First-principles data

formula & symmetry & theory & density [g/cm³] & energy above competing phases [meV/atom] & cohesive energy [eV/atom] \\
\hline
monoclinic CoS$_4$ScV & Cm & r2SCAN+rVV10 & 3.86 & 72 & 5.10 \\